Computed values

We ran dielectric-dependent r2SCAN hybrid on r2SCAN geometries on substitutional Sb on the As site at the As-core 90° Shockley partial in GaAs (F-43m, cubic) (Burgers vector 1/6⟨112⟩, line along ⟨110⟩, glide plane (111), core structure: glide set, with the double-period reconstruction, one defect per 16.0 Å of line) (remark: the same calculation in r2SCAN missed its lab check in Si) and found that its defect–dislocation binding energy for q = 0, positive for attraction is 0.35 eV.
We ran hybrid DFT (HSE06) on La on Hf's site next to a vacancy of O in HfO2 (Pca21) (in its lowest form at each charge) (remark: not checked against measurements) and found that its relaxation volume of the defect with charge 0 is 8.8 Å^3.
When the first transition state for Si–O bond cleavage in SiF3-OSi(OH)3 (SiO2 cluster model) by HF in water (1 further explicit water, etchant at 1 mol/L, associative path; at this point: Si-F forms and H transfer) is calculated with ωB97M-V/SMD//B3LYP-D4, the Wiberg bond order (WBO) of the silicon–oxygen bond to the leaving group is 0.74, the IAO charge on the central Si atom is 2.10 e, the leaving-oxygen IAO charge is -1.02 e and the bond order (Wiberg) of the nascent Si–F bond is 0.21.
When Nb5 cluster adsorbed on clean ZrN(100) (most stable structure located, not reacted with the substrate) is calculated with DFT (PBEsol) (remark: the same calculation in r2SCAN+rVV10 missed its lab check), the energy released per atom when isolated adatoms aggregate into the cluster (positive if exothermic) is 1.66 eV, the adatom detachment energy (one atom, final state an isolated adatom) is 1.29 eV, the energy per atom above the bulk-metal reference is 1.48 eV and the fragmentation energy into adsorbed clusters of 3 and 2 atoms is 2.32 eV.
We ran DFT (r2SCAN) on an In atom (bonded to 4 O; 3.80 Å from the defect) at an O vacancy (charge 0; the missing O was bonded to 3 In; nearest metals In at 1.6 Å, In at 2.0 Å, In at 2.1 Å, Zn at 3.6 Å and Zn at 3.6 Å) in a-InZnO (In:Zn = 2:1) (remark: such values missed their lab check, which had only other elements; a learned potential made the glass) and found that its quadrupole coupling constant C_Q of ¹¹⁵In is 184 MHz and its electric-field-gradient (EFG) asymmetry η is 0.73.
We ran DFT (LDA) on layered hexagonal phase of GaN containing zinc at 8.33% and silicon at 8.33% of the cation sites, constrained to stay flat (pinned to the wurtzite polymorph's (0001) surface mesh, biaxial in-plane strain of -2%, cation disorder from a single Ga40Zn4Si4N48 SQS) (remark: the same calculation in HSE06 missed its lab check) and found that its calculated band gap (counting any defect levels) is 1.74 eV.
When a primary knock-on aluminum atom in AlF3 (176-atom α-AlF3 supercell at 0 K, 6-fold F-coordinated recoil atom, v ∥ [1 -0.14 -0.86 -0.18], 22° to the nearest bond, b = 0.5 Å for the F atom 4.1 Å ahead, one trajectory, T_recoil = 56.3 eV) is calculated with r2SCAN molecular dynamics, the recoil atom kinetic energy after 35.99 fs is 5.03 eV, the recoil atom kinetic energy after 54.38 fs is 0.13 eV, the recoil atom kinetic energy after 81.07 fs is 1.06 eV, the recoil atom kinetic energy after 122.58 fs is 1.77 eV, the recoil atom kinetic energy after 181.69 fs is 0.48 eV and the recoil atom kinetic energy after 271.8 fs is 0.25 eV.
We ran r2SCAN on HSE06 geometries on the complex formed by a magnesium-for-aluminum substitution and an yttrium-for-aluminum substitution (Mg_Al–Y_Al) in α-Al2O3 (charge 0, spin 1/2, about C1 symmetry, nucleus: O with 4 Al at 1.86 to 1.99 Å, 2.55 Å from the atom with the most spin) and found that its CQ(¹⁷O) is 1.59 MHz and its site spin magnetisation (Voronoi-cell integration) is 0.061 electrons.
When an O atom (bonded to 3 Ga at 1.89 Å) in amorphous indium gallium zinc oxide with an atomic ratio of In:Ga:Zn = 1:4:1 (defect-free quenched configuration #6) is calculated with r2SCAN with semicore states (remark: such values missed their lab check; a learned potential made the glass), the NQCC C_Q for ¹⁷O is 6.23 MHz.
When Al(Me-amd) adsorbed on Al/Ru-terminated RuAl(110) (Me-amd: N,N'-dimethylacetamidinate) is calculated with rev-vdW-DF2, the nearest surface Ru distance from adsorbate Al is 2.49 Å, the shortest Al(adsorbate)–Al(surface) bond length is 2.87 Å, the maximum Al–N bond distance in the adsorbate is 1.94 Å, the maximum C–N bond distance in the adsorbate is 1.44 Å, the Al-C bond length of the adsorbed species is 2.36 Å and the internal C-C bond length of the adsorbate is 1.50 Å.
We ran r2SCAN-D4//ωB97X-D3(BJ) on the gas-phase oxidative addition MoHCp(CO)2 + CH4 → MoH2(CH3)Cp(CO)2 (remark: the same calculation in ωB97M-V missed its lab check on transition metals' reaction enthalpies; the path may end in a higher isomer of the product) and found that its ΔH of reaction at 298 K is -17.5 kJ/mol.
When a Zn atom (bonded to 4 O; 3.94 Å from the defect) at interstitial H (charge -1; as a hydroxyl; nearest metals Zn at 2.5 Å, Zn at 2.5 Å, Zn at 2.7 Å, Ga at 2.8 Å and In at 3.1 Å) in amorphous In-Ga-Zn oxide (In:Ga:Zn = 1:1:2) is calculated with LAK on r2SCAN geometries (remark: such values missed their lab check; a learned potential made the glass; it may ionize in a larger cell; metals trap two of the electrons, and in HSE06 such forms are almost never as stable as charge +1; includes a lasting rearrangement of the glass), the ⁶⁷Zn C_Q is -19.9 MHz.
When the HF-assisted H2O2 oxidation of the Si-Si bond of the Si model cluster SiHF2-SiH3 in aqueous solution (stepwise oxidation by 1 molar preassociated etchant with 3 added explicit waters) is calculated with r2SCAN-D4/SMD//B3LYP-D4 (remark: this method missed its lab check), the relative Gibbs energy of the pre-reactive complex (25 °C, separated reactants as zero) is 21.6 kJ/mol, the ΔG(separated reactants → intermediate adduct) at 25 °C is 25.2 kJ/mol, the Gibbs free energy of TS2 relative to separated reactants (formation of 2 Si–O bonds, Si–Si and O–O cleavage, 25 °C) is 14.2 kJ/mol and the Gibbs free energy change from the separated reactants to the product complex at 25 °C is -547.9 kJ/mol.
We ran DFT (r2SCAN) on C substituting for Si close to the interface of SiO2 with the polar 4H-SiC surfaces (2.1 Å into the amorphous SiO2 from interface 1, the Si face, (0001), of 4H-SiC against SiO2, at a site bonded to 4 O, Fermi level at the VBM of 4H-SiC, against graphite and Si) (remark: one site in one model; includes a wider rearrangement of the stack; not checked against measurements) and found that its E^f (q = 0) is 6.72 eV.
When outward migration of atomic phosphorus at the silicon-terminated (10-12) surface of NbSi2 (initial state: most stable subsurface site down to 2.15 Å, final state: most stable surface site, 1.0 P atoms nm⁻²) is calculated with r2SCAN+rVV10 on rescaled rev-vdW-DF2 geometries (remark: not checked against measurements; a host atom moved far off its site; metastable, as a structure with a displaced host atom lies over 1 eV lower; the saddle leads to a state with a displaced host atom), the overall barrier height excluding zero-point energy is 0.00 eV.
When an In atom (bonded to 5 O; 3.83 Å from the defect) at interstitial H (charge -1; as H on metal; nearest metals Ga at 1.6 Å, In at 2.9 Å, In at 3.1 Å, Zn at 3.2 Å and In at 3.3 Å) in amorphous indium gallium zinc oxide with an atomic ratio of In:Ga:Zn = 10:1:1 is calculated with DFT (r2SCAN) (remark: such values missed their lab check, which had only other elements; a learned potential made the glass; the structure isn't a minimum in HSE06; usually not the lowest form at this charge; the sign means little, as η is near 1), the quadrupole coupling constant C_Q of ¹¹⁵In is -91 MHz and the electric-field-gradient (EFG) asymmetry η is 0.92.